First-principles data

When the (N_i–Mn_Ga) defect complex in wurtzite gallium mononitride (P63mc) (charge +1, spin 2, about Cs symmetry, nucleus: Ga with 4 N at 1.89 to 1.91 Å, 3.54 Å from the atom with the most spin) is calculated with r2SCAN on HSE06 geometries (remark: a state with opposed spins is lower; not HSE06's ground state), the quadrupole coupling eQVzz/h of ⁶⁹Ga is 34.1 MHz and the net spin on the atom (in its Voronoi cell) is -0.006 electrons.